1. Sc2BiSbSe4Te2, sheet: WC hole mass (harmonic mean over directions) 0.397 m_e
2. Hf3Si3N8 [C2], at 5 GPa: DFT (r2SCAN) lattice constant a 9.176 Å, lattice constant b 7.294 Å, lattice constant c 6.548 Å, density 7.678 g/cm³, mean distance to the nearest neighbour 1.785 Å, shortest distance from N to its first shell of neighbours 1.688 Å
3. ordered Ta0.5Nb0.5O2 [No. 14], +2.4% (100) biaxial strain: DFT (r2SCAN) (remark: doubtful) energy relative to the unstrained cell 17.29 meV/atom
4. alpha-quartz silica [No. 154], -2.4% (0001) biaxial strain: DFT (r2SCAN) electron effective mass 0.49 electron masses; vs observed: SiO2 (amorphous): electron mass = 0.5 m_e (film, tunnelling effective mass, thermally grown thin oxide, Fowler-Nordheim tunnelling)
5. ordered MgI0.5Br1.5, sheet: rev-vdW-DF2 electron effective mass 0.32 electron masses
6. GeSiCSn [No. 6], -1.5% biaxial strain in (010), no Poisson relaxation: LAK density of states within about 0.2 eV of the Fermi level 0.286 states/eV per atom
7. rubidium niobium oxide (Rb3NbO8) [No. 121], at the lattice parameters of K3NbO8: DFT (r2SCAN) computed smallest direct gap 3.503 eV
8. molybdenum chromium silicide (Mo3Cr3Si2) [No. 155], uniaxial [0001] strain of +3%, laterally clamped: DFT (PBE) density of states within about 0.2 eV of the Fermi level 0.682 states/eV per atom, energy relative to the unstrained cell 14.11 meV/atom, uniaxial stress, positive in tension 11.13 GPa
9. ordered CuIn0.5Al0.5O2 [No. 187]: PBE+D3 (remark: doubtful: the differences between the cells may be largely numerical noise or rounding) electron effective mass 0.60 electron masses
10. lithium cobalt fluoride (LiCoF4) [No. 14], uniaxially strained by +1% along [100]: DFT (PBE) (remark: not the ground state) longest distance from Li to its first shell of neighbours 2.095 Å, mean transverse strain -0.280 %
11. PdAu3Sn intermetallic [No. 156]: revPBE density of states within about 0.2 eV of the Fermi level 0.419 states/eV per atom
12. TlScSSe [No. 160]: SevenNet-l3i5 (machine-learned potential) (remark: without LO-TO splitting) highest zone-center phonon 261 cm⁻¹